{"formula": "BaSr₃Hf₄O₁₂", "sg": "P4/mmm", "xc": "r²SCAN", "remark": "doubtful", "hole effective mass (harmonic mean over directions) [m_0]": 1.473}
{"formula": "Zn₆SeTe₅", "sg": "P3m1", "xc": "GGA-PBEsol", "hole effective mass (harmonic mean over directions) [m_0]": 0.220, "modulus of rigidity (Hill average) [GPa]": 24.06, "Hill Young's modulus EH [GPa]": 62.49, "elastic constant C11 [GPa]": 85.75, "elastic constant C12 [GPa]": 38.36}
{"formula": "ScGa₃Al₄N₈", "sg": "P3m1", "xc": "LDA", "hole effective mass (harmonic mean over directions) [m_0]": 0.753}
{"formula": "Zn4STe3", "sg": "P3m1", "xc": "PBEsol+D3(BJ)", "hole effective mass (harmonic mean over directions) [m_0]": 0.237}
{"formula": "CdSiSb₂", "sg": "I-42d", "xc": "LDA", "hole effective mass (harmonic mean over directions) [m_0]": 0.058}
{"formula": "Cs2HgTe2", "sg": "I4/mmm", "xc": "r²SCAN", "hole effective mass (harmonic mean over directions) [m_0]": 0.999, "median optical excitation energy [eV]": 4.875}
{"formula": "In3Ga3Sb2As2P2", "sg": "Cm", "xc": "HSE12", "hole effective mass (harmonic mean over directions) [m_0]": 0.163, "ΔE_mix vs. Cm In₃Ga₃Sb₂P₄ and Cm In₃Ga₃Sb₂As₄ [meV/atom]": -2.532}
{"formula": "GaAlSe₃", "sg": "Cc", "xc": "LDA", "hole effective mass (harmonic mean over directions) [m_0]": 1.016}
{"formula": "K₂LiSb", "sg": "R3m", "xc": "LDA", "hole effective mass (harmonic mean over directions) [m_0]": 0.388}
{"formula": "Cs₂SiGeH₆", "sg": "Pm", "xc": "SCAN+rVV10", "hole effective mass (harmonic mean over directions) [m_0]": 1.142}
{"formula": "Li2LaScTe4", "sg": "P2/m", "xc": "r²SCAN", "hole effective mass (harmonic mean over directions) [m_0]": 0.516}
{"formula": "BaMgPtO₃", "sg": "C2/m", "xc": "vdW-DF2", "remark": "doubtful", "hole effective mass (harmonic mean over directions) [m_0]": 4.490}
{"formula": "KGaGeSeS₃", "sg": "P1", "xc": "LDA", "remark": "doubtful", "hole effective mass (harmonic mean over directions) [m_0]": 1.010}
{"formula": "AgZn2AlTe4", "sg": "I-42m", "xc": "mBJ", "hole effective mass (harmonic mean over directions) [m_0]": 0.454}
{"formula": "NaAg₃SiSe₄", "sg": "P-43m", "xc": "r²SCAN", "hole effective mass (harmonic mean over directions) [m_0]": 0.677}
{"formula": "H₆O₂ICl", "sg": "R3m", "xc": "r²SCAN+D3(BJ)", "remark": "doubtful: two programs disagree under rVV10", "hole effective mass (harmonic mean over directions) [m_0]": 2.032}
{"formula": "RbLiTe", "sg": "P4/nmm", "xc": "GGA-PBEsol", "remark": "doubtful", "hole effective mass (harmonic mean over directions) [m_0]": 0.736}
{"formula": "Rb₃YI₆", "sg": "R-3", "xc": "HSE03", "remark": "doubtful", "hole effective mass (harmonic mean over directions) [m_0]": 1.047}
{"formula": "Be2Si2Bi3Sb", "sg": "C2", "xc": "LDA", "remark": "doubtful: the gap is so narrow that the bands may be inverted", "hole effective mass (harmonic mean over directions) [m_0]": 0.113}
{"formula": "KLi₄NBr₂", "sg": "R-3m", "xc": "LDA", "hole effective mass (harmonic mean over directions) [m_0]": 1.012}
{"formula": "Ca₂Zr₂PbGeO₁₀", "sg": "P1", "xc": "EV93", "remark": "doubtful", "hole effective mass (harmonic mean over directions) [m_0]": 3.286}
{"formula": "RbAlO2", "sg": "I-42d", "xc": "SCAN", "hole effective mass (harmonic mean over directions) [m_0]": 1.839}
{"formula": "La₂OTe₂", "sg": "Ibam", "xc": "r²SCAN", "hole effective mass (harmonic mean over directions) [m_0]": 0.413}
{"formula": "Na2InAsIBr5", "sg": "P1", "xc": "r²SCAN", "hole effective mass (harmonic mean over directions) [m_0]": 0.341}
{"formula": "MgCd₂Be₂Te₅", "sg": "I-4m2", "xc": "r²SCAN", "hole effective mass (harmonic mean over directions) [m_0]": 0.342}
{"formula": "Zr₂SnS₅Se", "sg": "P3m1", "xc": "HLE16", "hole effective mass (harmonic mean over directions) [m_0]": 0.425}
{"formula": "PbB2O3F2", "sg": "P31m", "xc": "optB86b-vdW", "remark": "doubtful", "hole effective mass (harmonic mean over directions) [m_0]": 1.771}
{"formula": "YSc₂In₂N₅", "sg": "Cm", "xc": "GGA-PBEsol", "hole effective mass (harmonic mean over directions) [m_0]": 0.522, "modulus of rigidity (Hill average) [GPa]": 113.4, "Hill Young's modulus EH [GPa]": 282.7, "νH": 0.246, "longitudinal wave velocity of the polycrystalline aggregate [km/s]": 7.241}
{"formula": "Na₄GaCl₅", "sg": "C2/m", "xc": "r²SCAN", "hole effective mass (harmonic mean over directions) [m_0]": 2.252, "largest normal-mode wavenumber at the simulation cell's Brillouin-zone center [cm^-1]": 204.5}
{"formula": "KScTeSe", "sg": "P1", "xc": "TM", "hole effective mass (harmonic mean over directions) [m_0]": 0.368, "ΔE_mix vs. R-3m KScSe₂ and R-3m KScTe₂ [meV/atom]": 17.26}
{"formula": "Cs₂AgIrCl₆", "sg": "P-3m1", "xc": "r²SCAN", "hole effective mass (harmonic mean over directions) [m_0]": 2.282}
{"formula": "LuRhF₆", "sg": "R-3", "xc": "r²SCAN+SOC", "remark": "doubtful", "hole effective mass (harmonic mean over directions) [m_0]": 5.444}